DFT results

Crystal & Symmetry & System & Method & Remark & Transition level above the bulk valence band (+1/0, in the bulk) [eV] \\
\hline
cubic Si & Fd$\bar{3}$m & interstitial Cr at the Frank partial of interstitial type, Burgers vector 1/3⟨111⟩, line along ⟨110⟩, fault plane (111), core structure: 5/7 ring, with every atom fourfold, one defect per 15.4 Å of line & r²SCAN & not checked against measurements & 0.71 \\